Computed values

monoclinic AgCdY in C2/m, #12 | SCAN+rVV10 | electronic density of states near the Fermi level (within about 0.2 eV): 0.515 states/eV per atom
trigonal C2HfNb3P2 in P3m1, #156 | vdW-DF3-opt1 | electronic density of states near the Fermi level (within about 0.2 eV): 0.248 states/eV per atom
tetragonal MoPd4W in P4/mmm, #123 | LDA | electronic density of states near the Fermi level (within about 0.2 eV): 0.731 states/eV per atom
Ag2CuSn in Fm-3m | r2SCAN | electronic density of states near the Fermi level (within about 0.2 eV): 0.221 states/eV per atom | average band velocity magnitude at EF: 12.06 10⁵ m/s
tetragonal Al2Cu2NiPtTa2 in P-4m2, #115 | PBEsol | electronic density of states near the Fermi level (within about 0.2 eV): 0.451 states/eV per atom | isotropic shear modulus μ (Hill approximation): 46.86 GPa | Hill Young's modulus EH: 130.3 GPa | C11: 280.8 GPa | C12: 123.3 GPa | C13: 186.6 GPa
1T-NbS2, at 1.5 GPa | HSE06+D3(BJ) | electronic density of states near the Fermi level (within about 0.2 eV): 0.411 states/eV per atom | average band velocity magnitude at EF: 6.185 10⁵ m/s
cubic BiCu3Te4 in P-43m, #215 | LDA | electronic density of states near the Fermi level (within about 0.2 eV): 0.570 states/eV per atom
orthorhombic CuLa2N3 in Immm, #71 | optB88-vdW | electronic density of states near the Fermi level (within about 0.2 eV): 0.743 states/eV per atom | maximum site-projected spin moment: 0.000 Bohr magnetons
tetragonal Fe5Ta4Ti in P4/mmm, #123, +1.2% biaxial strain in the (001) plane | PBEsol (remark: doubtful) | electronic density of states near the Fermi level (within about 0.2 eV): 0.770 states/eV per atom | near-EF spin polarization: 70.07 % | strain energy: 4.054 meV/atom
orthorhombic CSi3Sn4 in Amm2, #38 | HSE06 | electronic density of states near the Fermi level (within about 0.2 eV): 0.039 states/eV per atom
orthorhombic Ga3Nb2 in Cmcm, #63 | optPBE-vdW | electronic density of states near the Fermi level (within about 0.2 eV): 0.465 states/eV per atom
rhombohedral AgPd2Sn4 in R-3m, #166 | MS2 (remark: doubtful) | electronic density of states near the Fermi level (within about 0.2 eV): 0.353 states/eV per atom
orthorhombic Ag3W5 in Cmm2, #35 | MS0 | electronic density of states near the Fermi level (within about 0.2 eV): 0.570 states/eV per atom
tetragonal CoPt3 in P4/nmm, #129 | optB88-vdW | electronic density of states near the Fermi level (within about 0.2 eV): 1.431 states/eV per atom | near-EF spin polarization: -13.80 % | maximum site-projected spin moment: 1.768 Bohr magnetons [experimental value: CoPt3 (Cu3Au type, Pm-3m): ordered moment 1.64 μB (for Co, atomically ordered)]
Sc4LiAg3 in P4/mmm | WC | electronic density of states near the Fermi level (within about 0.2 eV): 0.957 states/eV per atom
Ru3CoNi4 in P4/mmm | LDA | electronic density of states near the Fermi level (within about 0.2 eV): 1.521 states/eV per atom | near-EF spin polarization: -22.33 % | maximum site-projected spin moment: 1.662 Bohr magnetons